Simulation summary

rev-vdW-DF2 gives CO adsorbed on Si-terminated MnP-type RhSi(011) (axes b < a < c) precovered with 3.8 Cl per nm² (1.58 nm² cell) a net atoms-in-molecules (AIM) charge of the adsorbate of -0.17 e, a change in surface work function after adsorption of 0.03 eV and a top harmonic vibrational frequency of the adsorbed species of 1907 cm-1.
a collision-limit estimate on ωB97M-V//PBE0-D3(BJ) predicts that the gas-phase reaction Cu(acac)(PF3) → Cu(acac) + PF3 (acac: acetylacetonato) (remark: not checked against measurements) has a log10 of the upper-bound first-order rate constant (s⁻¹) in the high-pressure limit at 200 °C of 4.2, a log10 of the upper-bound first-order rate constant (s⁻¹) in the high-pressure limit at 300 °C of 6.6 and a log10 of the upper-bound first-order rate constant (s⁻¹) in the high-pressure limit at 400 °C of 8.4.
harmonic transition-state theory on r²SCAN+rVV10//rev-vdW-DF2 gives N2H4* → 2 NH2* on PF3-precovered Ir(111) (2.9 PF3/nm²) (lateral cell area: 1.03 nm²) (remark: the same calculation in rev-vdW-DF2 missed its lab check on clean surfaces' barriers; the barrier may be too low, as DFT didn't follow the whole path; any barrier to entering the layer is left out) a decadic logarithm of the reactive sticking coefficient at 300 °C in the absence of blocking by the layer of 0.0.
r²SCAN+rVV10 with HSE06 band edges predicts that Sb at the Ge position in Ge4SeS3 (space group P-1, No. 2) (alloy with ordered site occupancy, 2i crystallographic site with 3 adjacent sulfur atoms, 2.44 Å away on average) (remark: this method missed its lab check) has a max. stable charge state q of 1 e and a lowest stable charge state of -1 e.
HSE06-D3(BJ)//r²SCAN+rVV10 gives the reaction Al* + 3 F* + N2H4(g) → AlF3(N2H4)(g) at the added Al atom (originally bonded to 5 F) on (01-12) face of α-AlF3 after addition of one AlF3 formula unit (A = 1.92 nm² per surface cell) (remark: not checked against measurements) an energy of the overall reaction per atom removed of 1.39 eV.
HSE06 on r²SCAN geometries gives an In atom (bonded to 5 O; 3.48 Å from the defect) at an O vacancy holding one H (charge -1; as H on metal; the missing O was bonded to 3 In; nearest metals In at 1.8 Å, In at 2.1 Å, In at 2.7 Å, In at 3.5 Å and In at 3.6 Å) in a-In-Zn-O (cation ratio In:Zn = 2:1) (remark: such values missed their lab check, which had only other elements; a learned potential made the glass; it may ionize in a larger cell; metals trap two of the electrons, and in HSE06 such forms are almost never as stable as charge +1) a C_Q(¹¹⁵In) of 93 MHz.
RPBE gives niobium at the coincidence-lattice interface of rhodium (111) with the (0001) face of β-phase Si3N4 (one impurity atom per 1.56 nm², near-coincidence match of 25:3 surface cells, in-plane rotation 30°, misfit accommodated by straining Si3N4 2% and 2%) (remark: the same calculation in r2SCAN missed its lab check; an idealized interface, with no sites tried inside the Si3N4; the fracture surfaces are metastable) a solute-induced change in the work of separation per solute atom in the Rice-Wang model, solute on the Rh side after fracture (negative = embrittling) of 0.11 eV.
HSE06 gives a Si vacancy with added 3 H near the interface of pseudomorphic Si0.5Ge0.5 on Si(001) (z = 3.4 Å into Si, with z = 0 at interface 1) (remark: one site in one model; this method missed its lab check) a thermodynamic charge transition level ε(0/-1) referenced to the Si0.5Ge0.5 valence band maximum of 0.41 eV.
r²SCAN+rVV10 gives a 3-atom Al cluster on α-cristobalite SiO2(101) with 2.4 OSiMe3 and 2.4 OH per nm² (lowest form found, unreacted with the surface) (remark: this method missed its lab check; may include a change of the surface itself; an atom lies within the surface; includes the cost of raising sunken adatoms to the surface; rests on an intact structure that is metastable against reacting with the surface) an energy gain per atom on clustering of isolated adatoms (positive if clustering is favourable) of 0.80 eV and a single-atom removal energy, referenced to an isolated adatom on the surface of 1.75 eV.
r²SCAN on r²SCAN+rVV10 geometries predicts that a surface Si atom (bonded to 2 Si and 4 Ti, and to Si of the adsorbate; 0.1 Å above the adsorbate-free surface's top heavy atom) beside reacted SiMe2Cl2 (split into C2H6ClSi (on Si and Ti) and Cl (on Ti)) on clean C54-TiSi2(001) (0.64 nm⁻² coverage) (remark: the thin slab distorts; the surface is metastable, as it has a lower form; other products may be lower) has a ground-state QTAIM charge of Si of -0.29 e and an atoms-in-molecules (AIM) charge on Si with the core vacancy present and its charge counted of -1.24 e.
r2SCAN gives an O atom (bonded to 4 In; 3.03 Å from the defect) at interstitial H (charge -1; as a hydroxyl; nearest metals In at 2.5 Å, In at 2.7 Å, In at 2.8 Å, In at 2.9 Å and In at 2.9 Å) in In2O3 in the amorphous state (remark: not checked against measurements; a learned potential made the glass; it may ionize in a larger cell; metals trap two of the electrons, and in HSE06 such forms are almost never as stable as charge +1; includes a lasting rearrangement of the glass; without the cell's charged background, about 0.2 eV higher per unit of positive charge; with the core hole its sign may differ) an initial-state O 1s binding energy relative to the average for oxygen in the defect-free film of 0.49 eV and a ΔE_B(O 1s, initial state) with respect to the same site in the defect-free cell of 0.22 eV.
transition-state theory with Eckart tunneling on ωB97M-V//ωB97X-D3(BJ) gives the ligand-exchange pathway from HfH3F + SiH4 to HfH4 + SiH3F in the gas phase (remark: not checked against measurements) a log10 P_rxn (per collision, T = 100 °C, high-pressure limit) of -18.4, a log10 P_rxn (per collision, T = 200 °C, high-pressure limit) of -14.9, a log10 P_rxn (per collision, T = 300 °C, high-pressure limit) of -12.8 and a log10 P_rxn (per collision, T = 400 °C, high-pressure limit) of -11.3.